DFT results

With r2SCAN, we obtain for an ordered alloy formed by replacing 1 out of every 8 Ti atoms with V in NTi in Fm-3m (neutral Ti7VN8 cell of symmetry Fm-3m, in tension along [100], other stresses relaxed) a shortest V-N distance (among the unstrained crystal's neighbours, at the highest stress) of 2.08 Å, a longest V-N distance (among the unstrained crystal's neighbours, at the highest stress) of 2.46 Å, a shortest Ti-N distance (among the unstrained crystal's neighbours, at the highest stress) of 2.06 Å and a longest Ti-N distance (among the unstrained crystal's neighbours, at the highest stress) of 2.43 Å.